At the r2SCAN, for one domain at 0 K level, HfZrO4 [I-4m2] shows a size of the longitudinal piezoelectric coefficient d along c of 0.0 pC/N.
According to r2SCAN, for one domain at 0 K, molybdenum(VI) oxide [#7] has a size of the longitudinal piezoelectric coefficient d along c of 77.6 pC/N.
According to r2SCAN, for one domain at 0 K, NaBaIrH6 [#216] has a size of the longitudinal piezoelectric coefficient d along c of 0.0 pC/N.
At the r2SCAN, for one domain at 0 K level, HoCuSnCl6 [#143] shows a size of the longitudinal piezoelectric coefficient d along c of 48.1 pC/N.